Simulation summary

| crystal | system | method | remark | shortest Ru(adsorbate)-As(surface) bond length [Å] | shortest O(adsorbate)-In(surface) bond length [Å] | shortest O(adsorbate)-Ga(surface) bond length [Å] | shortest O(adsorbate)-As(surface) bond length [Å] | largest adsorption-induced change in Ru-O bond length [Å] |
|---|---|---|---|---|---|---|---|---|
| RuO4 adsorbed on a bare In0.5Ga0.5As(110) slab | molecular adsorbate, areal density 0.69 nm⁻² | r2SCAN+rVV10 | the alloy is an ordered stand-in; a bond of the surface opens | 2.43 | 2.14 | 1.96 | 1.90 | 0.260 |